DFT results

Crystal  Space group  Theory  Remark  Calculated VBM–CBM gap [eV]
FeCuSbAsO₆  R3, rhombohedral  HSEsol  doubtful: the gap is so narrow that the bands may be crossed or inverted  0.14
ordered ZrAuAl₀.₂₅Ga₀.₇₅  P4̄3m, cubic  r2SCAN+SOC  -  0.70